First-principles data

Q: What does HSE06 on r²SCAN geometries give for an O atom (bonded to 1 In and 2 Ga; to 2 In and 1 Ga without the defect; 2.46 Å from the defect) at interstitial H (charge -1; as H on metal; nearest metals In at 1.8 Å, In at 2.2 Å, Ga at 2.9 Å, In at 3.0 Å and Zn at 3.7 Å) in amorphous oxide with a metal composition of In:Ga:Zn = 3:1:1 (remark: such values missed their lab check; a learned potential made the glass; usually not the lowest form at this charge; includes a lasting rearrangement of the glass)?
A: The ¹⁷O quadrupolar coupling constant C_Q is 5.28 MHz.

Q: What does RPBE ΔSCF on r²SCAN+rVV10 geometries give for a surface Ti atom (bonded to 3 O, and to 2 O of the adsorbate; 0.8 Å above the adsorbate-free surface's top heavy atom) beside intact adsorbed O2 on fully oxygen-covered TiN(111), with the O adatoms extending the N sublattice and a third of them carrying H (adsorbed at an areal density of 1.08/nm²) (remark: its lab check passed, but had no case like this; an idealized termination; its calibration, in a metal, may not carry over; at best metastable, as a reacted form is lower; a bond of the surface opens)?
A: The BE(Ti 2p3/2) relative to the Fermi edge with single-line experimental calibration is 455.93 eV.

Task: estimate the DFT (LDA) result for polar orthorhombic Hf₀.₅Zr₀.₅O₂ with Sn substituting for 6.25% of the cations ((001)-oriented film at 0% biaxial strain, single Hf₁₅Zr₁₅Sn₂O₆₄ special quasirandom structure) (remark: not checked against measurements).
Answer: a-axis lattice constant 5.201 Å, b-axis lattice constant 4.996 Å and unit-cell parameter c 5.016 Å

Q: What does harmonic transition-state theory on rev-vdW-DF2 give for the reaction Rh(CH2CHCH2)3* → Rh(CH2CHCH2)2* + CH2CHCH2* on Rh(111) precovered with 5.7 NH per nm² (1.57 nm² cell) (remark: this method missed its lab check on clean surfaces' barriers; any barrier to entering the layer is left out; no saddle, and the path may rise further; may be too fast, as any rise to the separated fragments isn't counted)?
A: The log10 of the reactive sticking coefficient at 300 °C, neglecting site blocking by the layer is -5.2.

Task: estimate the DFT-r2SCAN result for an excess Ba atom in non-crystalline InGaZnO₄ (defect charge +2, energetically preferred site of each cell, arithmetic mean over cells) (remark: a learned potential made the glass).
Answer: Bader charge of Ba 1.60 e and M_tot 0 Bohr magnetons

Q: What does DFT-r2SCAN give for wurtzite GaN with Zn on 33.3% of the cation sites and Ta on 16.7% of the cation sites (stress-free, one quasi-random Ga24Zn16Ta8N48 cell) (remark: not checked against measurements)?
A: The static dielectric constant perpendicular to c at fixed strain is 11.56 and the clamped static relative permittivity along the c axis is 14.23.

Q: What does transition-state theory on r²SCAN+rVV10 give for the reaction AlMe2(OiPr) → AlMe(OiPr)* + Me* (AlMe2(OiPr) = isopropoxodimethylaluminium) at a full inhibitor layer of (dimethylamino)trimethylsilane (bound by SiMe3(NMe2) → SiC5H14N* + ½ H2; 1.9 per nm²) on clean Ru(0001) (in-plane cell area 1.57 nm², pressure of the gas 10 Pa) (remark: not checked against measurements; from a constrained structure, not a true saddle; the inhibitors move aside, over an unknown barrier; the product can fall back, so it assumes a further step that takes 1 s; the top may be a constrained point on the way into the layer; with estimated vibrations)?
A: The common logarithm of the net per-site reaction rate in s⁻¹ at 150 °C, competition from other reactions ignored is -3.3, the common logarithm of the net per-site reaction rate in s⁻¹ at 250 °C, competition from other reactions ignored is -3.2 and the common logarithm of the net per-site reaction rate in s⁻¹ at 350 °C, competition from other reactions ignored is -3.6.

Task: estimate the r²SCAN+rVV10 result for the reaction O-H* + Ru(tmm)(CO)3 → O-Ru(CO)3(tmm·H)* (Ru(tmm)(CO)3 = tricarbonyl(trimethylenemethane)ruthenium) at a full inhibitor layer of acetylacetone (enol) (bound by Hacac + OH* → C5H7O2* + H2O; 3.1 per nm²) on amorphous Ta2O5 with 4.7 OH per nm² (1.27 nm² cell) (remark: one patch of a glass that a learned potential made; the slab has a lower form).
Answer: Bader charge of the reacting O atom at the transition state -1.12 e, Bader charge of the reacting H atom at the transition state 0.21 e, Bader charge of the reacting Ru atom at the transition state 0.98 e and Bader charge of the reacting C atom at the transition state -0.15 e

Q: What does B2GP-PLYP-D3(BJ)//ωB97X-D3(BJ) give for dissociative electron capture by gaseous P(O)H₂ to give P(O)H⁻ and atomic hydrogen (remark: not checked against measurements)?
A: The minimum energy thermochemically required for the reaction at 0 K is 1.01 eV.

Task: estimate the LAK with a full core hole on r²SCAN geometries result for an O atom (neighbours Ga at 1.85 Å (which has 4 O), Zn at 1.90 Å (4 O), Zn at 1.97 Å (5 O)) in amorphous oxide with a metal composition of In:Ga:Zn = 1:2:1 (no defects, quench #3, broadening = 1 eV, energy calibrated to expt. ZnO peak) (remark: such values missed their lab check; a learned potential made the glass).
Answer: onset energy of the oxygen K-edge NEXAFS spectrum at the 0.25 Mb level 532.01 eV, center of mass of the O K-edge XAS spectrum between 528 and 548 eV 538.46 eV, position of the 1st of 2 absorption peaks at the O K edge 534.4 eV and position of the 2nd of 2 oxygen K-edge absorption peaks 539.9 eV

Q: What does r²SCAN+rVV10 give for initially clean a-InGaZnO₄ after O → 2 Cl exchange at 6.0 O sites per nm² (1.16 nm² supercell) (remark: a rebuilt layer, which a real surface needn't reach; one patch of a glass that a learned potential made)?
A: The valence band maximum of the slab's upper half relative to vacuum is -8.14 eV and the CBM of the slab's upper half vs. vacuum is -5.31 eV.

Q: What does DFT-r2SCAN give for a Zn atom (bonded to 4 O; 3.98 Å from the defect) at interstitial H (charge -1; as H on metal; nearest metals Ga at 1.6 Å, Zn at 1.9 Å, Ga at 2.5 Å, Zn at 3.2 Å and Zn at 3.5 Å) in amorphous oxide with a metal composition of In:Ga:Zn = 1:3:6 (remark: such values missed their lab check; a learned potential made the glass; usually not the lowest form at this charge; the sign means little, as η is near 1)?
A: The C_Q (e²qQ/h) of ⁶⁷Zn is 13.8 MHz and the quadrupole asymmetry parameter η is 0.92.